Computed values

Compound & Symmetry & System & Method & Remark & Result \\
\hline
wurtzite GaN & P63mc & Ag on Ga's site, charge 0, spin 1, about Cs symmetry, nucleus: N with 3 Ga at 1.93 to 1.95 Å and 1 Ag at 2.18 Å, with the most spin, mean of 2 alike & HSE & - & isotropic ¹⁴N hfcc 15.0 MHz; dipolar hyperfine coupling T of ¹⁴N (A∥ = A_iso + 2T) 11.4 MHz; ¹⁴N NQCC 2.77 MHz; η 0.10; net spin within the atom's Voronoi cell 0.478 electrons; spin-up minus spin-down s occupation in the atom's PAW sphere 0.017 electrons \\
wurtzite aluminum nitride & - & Co_Al, charge -1, spin 3/2, about C3v symmetry, nucleus: N with 4 Al at 1.89 to 1.90 Å, 3.09 Å from the atom with the most spin & r2SCAN on HSE06 geometries & in a test radical the isotropic part was over 25% off the all-electron value & isotropic ¹⁴N hfcc 0.89 MHz; dipolar hyperfine coupling T of ¹⁴N (A∥ = A_iso + 2T) 0.32 MHz \\
h-boron nitride & - & C_N-O_N associate, at the measured lattice, charge +1, spin 1/2, about Cs symmetry, nucleus: N with 3 B at 1.43 to 1.46 Å, 2.53 Å from the atom with the most spin & PBEsol on HSE06 geometries & - & isotropic ¹⁴N hfcc 0.25 MHz; dipolar hyperfine coupling T of ¹⁴N (A∥ = A_iso + 2T) 1.53 MHz; ¹⁴N NQCC -0.54 MHz; net spin within the atom's Voronoi cell 0.030 electrons \\